DFT results

formula & space group & theory & remark & enthalpy of formation [eV per atom] \\
\hline
RaCaPd2O6 & #156 & LDA & doubtful: it includes the strain energy of another functional's geometry & -1.73 \\